Task: estimate the r2SCAN result for the strontium cadmium rhodium oxide Sr3CdRhO6 (space group R-3c).
Answer: energy above the convex hull 0.0 meV/atom, cohesive energy 4.86 eV atom⁻¹ and ρ 6.16 g/cm³